{"formula": "Hf0.88Zr0.12O2 glass", "xc": "r²SCAN+rVV10", "remark": "a learned potential made the glass", "mean Born charge (Hf) [e]": 5.02, "mean Born charge (O) [e]": -2.52, "mean Born charge (Zr) [e]": 5.22}